Simulation summary

Compound  Space group  Functional  Remark  Result
ZrHgS₂  R3̄m  PBEsol  doubtful: it relaxed to a cell whose proportions differ from the given one's by over 8%  modulus of rigidity (Hill average) 16.11 GPa; VRH-averaged elastic modulus E 39.72 GPa; stiffness matrix element C11 94.58 GPa; stiffness matrix element C12 17.91 GPa; stiffness matrix element C13 2.71 GPa; stiffness matrix element C33 28.51 GPa
In7GaSe5S3  Pm  rVV10  -  modulus of rigidity (Hill average) 14.69 GPa; VRH-averaged elastic modulus E 37.66 GPa; ν_VRH 0.282
MgHg₂S₃  Cm  r²SCAN  -  modulus of rigidity (Hill average) 16.24 GPa; VRH-averaged elastic modulus E 44.60 GPa; ν_VRH 0.373; aggregate compressional wave velocity VP 3.718 km/s; isotropic aggregate VS 1.672 km/s; Debye temperature from elastic constants 192.4 K
Fe₄PdNi₅  Pmmm  EAM (force field)  -  modulus of rigidity (Hill average) 51.50 GPa; VRH-averaged elastic modulus E 137.9 GPa; ν_VRH 0.338; aggregate compressional wave velocity VP 4.881 km/s; isotropic aggregate VS 2.412 km/s; Debye temperature from elastic constants 355.2 K